Calculated properties

Compound & Space group & Case & Theory & Result \\
\hline
CaZrIr2 & P4/mmm, tetragonal & neutral Ca-on-Zr antisite defect (Ca(Zr)), 32-atom simulation cell & MVS & density of states within about 0.4 eV of the Fermi level 0.343 states/eV per atom \\
chalcopyrite AgAlS2 & I-42d & Hg substituting for Al, 1 in 8 & HLE17 & net spin moment of the cell 0.993 μB; largest spin moment on one atom 0.101 μB \\